Calculated properties

InPt4Sc3 in R-3m by PBEsol => elastic constant C33 217.7 GPa, elastic constant C44 29.72 GPa, Poisson's ratio (Hill average) 0.389, longitudinal speed of sound in a polycrystal 4.018 km/s, transverse speed of sound in a polycrystal 1.714 km/s, elastic Debye temperature 223.0 K